DFT results

Crystal; Case; Functional; Remark; Result
amorphous Al2O3 with 7.2 OH per nm²; "Ru atom (in a molecule with no bond to the surface; bonded to 7 C) of intact adsorbed tricarbonyl(2,3-dimethylbutadiene)ruthenium, coverage 0.90 per nm²"; r2SCAN on r2SCAN+rVV10 geometries; "one small patch, and a learned potential made the glass; the surface is metastable, as it has a lower form"; "Ru Bader charge (ground state) 0.73 e; QTAIM charge of Ru in the presence of the core hole, including the hole's charge 0.36 e; number of electrons gained by the adsorbate on core-hole formation from Bader analysis, which overestimates the charge transfer 0.07"
pristine ruthenium (0001) substrate; "surface Ru atom (bonded to H and 9 Ru, and to C of the adsorbate; level with the adsorbate-free surface's top heavy atom; one of 2 alike) beside intact adsorbed Hf(MeCp)2Me(OMe), coverage 0.63 per nm²"; r2SCAN on r2SCAN+rVV10 geometries; "partly dissociated, with a bond stretched by over 18%; at best metastable, as a reacted form is lower"; "Ru Bader charge (ground state) 0.01 e; QTAIM charge of Ru in the presence of the core hole, including the hole's charge -0.26 e; max–min spread in initial-state Ru 3d5/2 chemical shifts among like atoms 0.10 eV"